DFT results

optB88-vdW predicts that Ca4 S3 Se1 in P4/mmm, no. 123 (pressurized to 0.5 GPa) has a mean atomic volume of 23.7 A^3/atom. LDA gives Al2 As1 In2 P1 Sb2 in C2, no. 5 a ΔH_f of -0.25 eV per atom.